Simulation summary

Task: estimate the hybrid DFT (HSE06) result for a Hf atom (bonded to 5 O at 1.96 to 2.31 Å and 1 Hf at 3.63 Å; 2.1 Å from the defect's centre; 0.9 Å into the amorphous HfO2 from the interface) at an O vacancy (charge 0; 2.7 Å into the amorphous HfO2 from the interface) in a stack of amorphous HfO2 on amorphous SiO2 (remark: one small model of the interface).
Answer: intrinsic-atomic-orbital (IAO) charge of Hf (ground state) 1.38 e

Task: estimate the hybrid DFT (HSE06) result for a Hf atom (bonded to 8 O at 2.07 to 2.51 Å; 1.1 Å into the orthorhombic Hf0.5Zr0.5O2 from the interface) in a stack of o-Hf<sub>0.5</sub>Zr<sub>0.5</sub>O<sub>2</sub>(100) on a-SiO<sub>2</sub> (remark: one small model of the interface; the alloy is an ordered stand-in).
Answer: intrinsic-atomic-orbital (IAO) charge of Hf (ground state) 1.64 e

Task: estimate the hybrid DFT (HSE06) result for a Hf atom (bonded to 8 O at 2.00 to 2.73 Å; 2.8 Å from the defect's centre; 2.9 Å into the amorphous HfO2 from the interface) at interstitial H (charge +1; 2.2 Å into the amorphous HfO2 from the interface) in a stack of Si(001) with an overlayer of HfO<sub>2</sub> (remark: one small model of the interface).
Answer: intrinsic-atomic-orbital (IAO) charge of Hf (ground state) 1.56 e